Calculated properties

When the point defect W$_{\mathrm{Nb}}$ in NbTi$_2$Zr$_2$N$_5$ in R$\bar{3}$m, rhombohedral (1 in 4) is calculated with rMS-RPBEl (remark: doubtful: it includes the strain energy of another functional's geometry), the energy of substitution is 2.47 eV.

We ran r2SCAN+SOC on Pb substituting for In (site 1 of 2) in Sr9In3O2 in P-3 (1 in 9) and found that its energy of substitution is -0.92 eV.

We ran PET-OMat-S+D3(BJ) (machine-learned potential) on the point defect Ga$_{\mathrm{Ge}}$ in wurtzstannite copper cadmium germanium sulfide (1 in 4) and found that its energy of substitution is -0.73 eV.

We ran r2SCAN+rVV10 on the point defect Cu$_{\mathrm{Mn}}$ in MnNb$_3$S$_6$ in P6$_3$22, hexagonal (1 in 4) (remark: doubtful: it includes the strain energy of another functional's geometry) and found that its energy of substitution is 1.85 eV.

We ran r²SCAN on the point defect Hf$_{\mathrm{La}}$ (14-fold site) in Ir$_2$La$_3$ in R$\bar{3}$, rhombohedral (1 in 18) and found that its energy of substitution is 0.12 eV.

We ran PBEsol on the point defect Sb$_{\mathrm{Cu}}$ in CuAu I (1 in 16) and found that its energy of substitution is 0.85 eV.

We ran PBEsol on the point defect S$_{\mathrm{Te}}$ in rock-salt indium monotelluride (1 in 16) (remark: doubtful) and found that its energy of substitution is -0.06 eV.

We ran r²SCAN on the point defect N$_{\mathrm{P}}$ in Al$_3$In$_3$PAs$_5$ in P1, triclinic (1 in 4) and found that its energy of substitution is 0.90 eV.

We ran PBEsol on the point defect Ga$_{\mathrm{Zn}}$ in ZnCa$_2$N$_2$ in I4/mmm, tetragonal (1 in 5) and found that its energy of substitution is 0.18 eV.

When the point defect Mn$_{\mathrm{Cu}}$ in Cu$_2$BaO$_2$ in I4$_1$/amd, tetragonal (1 in 12) is calculated with r2SCAN+rVV10 (remark: doubtful: it includes the strain energy of another functional's geometry), the energy of substitution is -0.28 eV.

We ran rev-vdW-DF2 on the point defect Tl$_{\mathrm{In}}$ (3-fold site) in In$_2$AgBa$_2$ in C2/m, monoclinic (1 in 12) (remark: doubtful: it includes the strain energy of another functional's geometry) and found that its energy of substitution is 0.14 eV.

We ran HSE06 on Sb substituting for Sn in SnSi4 in Imm2 (1 in 10) and found that its energy of substitution is 0.70 eV.